Computed values

compound	system	method	remark	d(Ca–Si) for the 2 closest Si neighboring Ca or its starting site [Å]	Ca–Si stretching force constant for the 2 nearest Si atoms among the neighbors of Ca and of its initial site [eV/Å²]	d(Ca–C) for the 4 closest C neighboring Ca or its starting site [Å]	Ca–C stretching force constant for the 4 nearest C atoms among the neighbors of Ca and of its initial site [eV/Å²]	Ca···Si contact distance for the 3rd to 4th closest of the Si atoms adjacent to Ca or to its site before relaxation [Å]	longitudinal spring constant between calcium and its 3rd through 4th nearest silicon atoms among the neighbors of its relaxed and initial positions [eV/Å²]
zinc-blende SiC	Ca on the C site, defect charge +3, 1 unpaired spin, with off-site relaxation of Ca	DFT-HSE06	from a small supercell, whose images affect the defect strongly	2.41	12.0	2.53	2.0	2.72	6.3